r2SCAN run on interstitial hydrogen in amorphous gallium zinc oxide (Ga:Zn = 2:1), 168-atom model no. 1, EF = E_CBM, chemical potential from ½H₂ (remark: a learned potential made the glass; not checked against measurements; includes a lasting rearrangement of the glass) finished: formation energy at the most stable site (charge -1, as a hydroxyl beside two trapped electrons) = 0.32 eV
LAK on r2SCAN geometries run on InGaZnO₄ (amorphous, low density, 4.75 g/cm³), O atom (bonded to 2 In and 1 Zn; 2.64 Å from the defect) at interstitial H (charge -1; as H on metal; nearest metals In at 1.9 Å, In at 2.1 Å, In at 2.8 Å, In at 2.8 Å and Zn at 2.9 Å) (remark: such values missed their lab check; a learned potential made the glass; the structure isn't a minimum in HSE06; usually not the lowest form at this charge) finished: quadrupole coupling C_Q of ¹⁷O = 4.54 MHz
RPBE on rescaled r2SCAN geometries run on Nb in Im-3m, free-standing 1.06 nm diameter [100] nanowire, 16 atoms per repeat, 300 K, current along the wire (remark: not checked against measurements; the k-mesh may miscount a channel; run without spin, though it may be magnetic) finished: ballistic conductance = 11.2 G₀, ballistic conductance per cross-sectional area = 0.972 ×10¹⁵ S/m², ratio to the bulk's ballistic conductance per area = 0.514, ratio to the bulk's conductivity (at the same constant relaxation time) = 0.354
r2SCAN run on amorphous form of Ga₂O₃, Ga atom (bonded to 4 O and 1 H; to 5 O without the defect; 1.92 Å from the defect) at an O vacancy holding one H (charge +1; as H on metal; the missing O was bonded to 4 Ga; nearest metals Ga at 1.8 Å, Ga at 2.1 Å, Ga at 2.2 Å, Ga at 2.3 Å and Ga at 3.4 Å) (remark: such values missed their lab check; a learned potential made the glass) finished: quadrupole coupling C_Q of ⁷¹Ga = 14.7 MHz, field-gradient asymmetry η = 0.54